Computed values

Q: What does TASK give for Mg2BeHg3Te6 [P3m1]?
A: The electron effective mass is 0.09 m₀.

Q: What does DFT-PBEsol give for YBiO4 [C2/c, No. 15]?
A: The electron effective mass is 0.31 m₀.

Task: estimate the SCAN+rVV10 result for La3AsO6 [R-3].
Answer: electron effective mass 1.65 m₀

Q: What does DFT-PBEsol give for Sr3Al2MoO9 [P-3m1, No. 164]?
A: The electron effective mass is 0.92 m₀.

Q: What does HLE16 give for Ba2YAuO6 [Fm-3m, No. 225] (remark: doubtful)?
A: The electron effective mass is 0.44 m₀.

Q: What does TASK give for Zn2SeCl2 [P-3m1, No. 164]?
A: The electron effective mass is 0.34 m₀.

Q: What does HISS+SOC give for CsSnH [P21/m, No. 11]?
A: The electron effective mass is 0.21 m₀.

Q: What does vdW-DF give for Ca2LaNbO6 [I4/m, No. 87]?
A: The electron effective mass is 0.95 m₀.

Task: estimate the DFT-r2SCAN result for Ba3S2Te [P-3m1, No. 164].
Answer: electron effective mass 0.43 m₀

Task: estimate the DFT (LDA) result for Mo2SnPbO8 [P21] (remark: doubtful).
Answer: electron effective mass 5.09 m₀

Q: What does DFT-r2SCAN give for In2Al3P4As [R3m, No. 160]?
A: The electron effective mass is 0.36 m₀.

Task: estimate the DFT-HSE06 result for KTlCu2Cl4 [I222] (remark: doubtful).
Answer: electron effective mass 0.69 m₀

Task: estimate the OFR2 result for Mg5ZnTe3Se3 [R3, No. 146].
Answer: electron effective mass 0.21 m₀

Q: What does DFT-PBEsol give for KInS2 [I-4m2, No. 119]?
A: The electron effective mass is 0.23 m₀.

Q: What does DFT-HSE06 give for Li3YAs2 [P-3m1]?
A: The electron effective mass is 0.31 m₀.

Task: estimate the DFT-r2SCAN result for Ti2Pt2TlSb [I-42d, No. 122] (remark: doubtful).
Answer: electron effective mass 1.20 m₀

Q: What does r²SCAN+D3(BJ) give for lithium aluminum disulfide [P-3m1, No. 164]?
A: The electron effective mass is 0.43 m₀.

Task: estimate the r²SCAN+D3(BJ) result for La4Te3SeCl4 [Fmm2, No. 42].
Answer: electron effective mass 1.42 m₀

Task: estimate the DFT-PBEsol result for CaAg2SnSe4 [I-4, No. 82].
Answer: electron effective mass 0.10 m₀

Q: What does DFT-PBEsol give for KOsF6 [R-3m]?
A: The electron effective mass is 5.13 m₀.

Task: estimate the GLLB-SC result for SrPH [R3m].
Answer: electron effective mass 0.44 m₀

Task: estimate the LDA (VWN) result for GaBNAs [P-6m2] (remark: doubtful: the gap is so narrow that the bands may be inverted).
Answer: electron effective mass 0.10 m₀

Q: What does r²SCAN+rVV10 give for Hf2ZrSnS8 [C2/m, No. 12] (remark: doubtful: the gap is so narrow that the bands may be inverted)?
A: The electron effective mass is 0.23 m₀.

Task: estimate the PBEsol+D3(BJ) result for MgHgS2 [Cm, No. 8].
Answer: electron effective mass 0.16 m₀

Task: estimate the DFT-PBEsol result for SrWS4 [I41/a, No. 88].
Answer: electron effective mass 0.87 m₀

Task: estimate the DFT (LDA) result for AlSnSe3 [P-31m, No. 162].
Answer: electron effective mass 0.10 m₀

Q: What does mBEEF give for scheelite lutetium niobate [I41/a, No. 88]?
A: The electron effective mass is 2.18 m₀.

Q: What does DFT-PBEsol give for Mg2Zn4S5Te [P3, No. 143]?
A: The electron effective mass is 0.17 m₀.

Task: estimate the DFT-r2SCAN result for CsTlIn2Cl4 [P2/m, No. 10] (remark: doubtful).
Answer: electron effective mass 0.46 m₀

Task: estimate the DFT (LDA) result for NaNCO [R3m, No. 160] (pressurized to 7.5 GPa).
Answer: electron effective mass 0.61 m₀

Q: What does PBEsol+D3(BJ) give for BaCaBiSbO6 [R3, No. 146]?
A: The electron effective mass is 0.49 m₀.

Task: estimate the r²SCAN+rVV10 result for tricalcium silicate [P-43m, No. 215].
Answer: electron effective mass 0.45 m₀